Task: estimate the r2SCAN result for ScPdZnF7 (space group C2221).
Answer: volume 13.0 Å^3/atom